Computed values

Task: estimate the r2SCAN+rVV10 result for As3F (P-3, trigonal).
Answer: bulk modulus B0 20 GPa

Q: What does r2SCAN+rVV10 give for TiMoO4F2 (P21/m, monoclinic)?
A: The bulk modulus B0 is 60 GPa.

Task: estimate the r2SCAN meta-GGA result for Nb2Mn4Si5 (Ibam, orthorhombic).
Answer: bulk modulus B0 155 GPa

Q: What does GGA-PBEsol give for FeNb6O4 (P4/mmm)?
A: The bulk modulus B0 is 218 GPa.

Q: What does GGA-PBEsol give for LaFeCoP2 (I-4m2, tetragonal)?
A: The bulk modulus B0 is 139 GPa.

Q: What does r2SCAN meta-GGA give for Bi2CrMoO6 (R3, rhombohedral)?
A: The bulk modulus B0 is 125 GPa.

Q: What does r2SCAN meta-GGA give for MgFe3Al2 (P-3m1, trigonal)?
A: The bulk modulus B0 is 98 GPa.

Task: estimate the r2SCAN+U result for CoFeSc2GaO7 (Pmma).
Answer: bulk modulus B0 184 GPa